First-principles data

Within GGA-PBEsol, PbSn2Ta9 (C2/m) (-3.6% biaxial strain parallel to (100)) (remark: doubtful: the result may have an error that comes from the set-up or the analysis) is found to have a strain normal to the (100) plane of 7.359 %.

LaSrO4 (Cm) (+0.75% biaxial strain parallel to (100)) was studied in r²SCAN, where its strain normal to the (100) plane equals -0.783 %.